Calculated properties

crystal	symmetry	theory	remark	result
Ba2TbSbO6	Fm-3m	HSE06	4f levels left out	theoretical minimum vertical gap between the valence and conduction bands 5.66 eV; theoretical E$_{gap}$ with SO coupling 5.65 eV; theoretical min. direct gap (incl. SOC) 5.65 eV
pyrochlore Bi$_2$Sn$_2$O$_7$	-	r2SCAN	-	m$_e$* 0.41 m_0